Calculated properties

the reaction CH2C(C)C(CH2)CH2* → CH2C(C)C(CH)CH2* + H* on Ru(10-15) by harmonic transition-state theory on RPBE//rev-vdW-DF2 → log10 of the forward rate constant in s⁻¹ (200 °C) 2.0, log10 of the forward rate constant in s⁻¹ (300 °C) 3.9, log10 of the forward rate constant in s⁻¹ (400 °C) 5.3, log10 of the backward rate constant in s⁻¹ (300 °C, per site at unit coverages) 2.4
the reaction SiH3I* → SiH3* + I* on Si-terminated IrSi(011) (axes b < a < c) by harmonic transition-state theory on optB88-vdW//rev-vdW-DF2 (remark: the same calculation in rev-vdW-DF2 missed its lab check on barriers; the saddle has no imaginary mode on a rigid slab; it probably has a faster way to split; the saddle is mainly another motion than the bond's breaking) → log10 of the forward rate constant in s⁻¹ (200 °C) 11.7, log10 of the forward rate constant in s⁻¹ (300 °C) 11.8, log10 of the forward rate constant in s⁻¹ (400 °C) 11.9, log10 of the backward rate constant in s⁻¹ (300 °C, per site at unit coverages) -0.4, log10 of the reaction probability per collision from the gas (300 °C) 0.0
the reaction CF2O* → CFO* + F* on Cu(111) by harmonic transition-state theory on rev-vdW-DF2 (remark: this method missed its lab check on barriers) → log10 of the forward rate constant in s⁻¹ (200 °C) 6.5, log10 of the forward rate constant in s⁻¹ (300 °C) 7.2, log10 of the forward rate constant in s⁻¹ (400 °C) 7.8, log10 of the backward rate constant in s⁻¹ (300 °C, per site at unit coverages) 4.9, log10 of the reaction probability per collision from the gas (300 °C) -6.5
SiH2Cl2(ads) → SiH2Cl(ads) + Cl(ads) on TiSi2(111) (C54 phase, Si termination, Si precoverage 8.8 nm⁻²), slab area 1.36 × 10⁻¹⁴ cm² per cell by harmonic transition-state theory on r2SCAN+rVV10//rev-vdW-DF2 (remark: the same calculation in rev-vdW-DF2 missed its lab check on clean surfaces' barriers) → log10 of the forward rate constant in s⁻¹ (200 °C) 3.0, log10 of the forward rate constant in s⁻¹ (300 °C) 4.6, log10 of the forward rate constant in s⁻¹ (400 °C) 5.7, log10 of the backward rate constant in s⁻¹ (300 °C, per site at unit coverages) 0.2, log10 of the reaction probability per collision from the gas (300 °C) -8.3